hexagonal ordered Hf0.5Zr0.5Zn3 (#187) by r2SCAN → interband imaginary permittivity ε″ at 3 eV 15, interband imaginary permittivity ε″ at 5 eV 10
orthorhombic Cr3Co3B4 (#38) by r2SCAN → modulus of elasticity in shear 153 GPa, Young's modulus (Y) 374 GPa, Poisson's ratio (μ) 0.22, mass density 7.17 g cm⁻³, bulk modulus 215 GPa, Ranganathan–Ostoja-Starzewski anisotropy index 1.3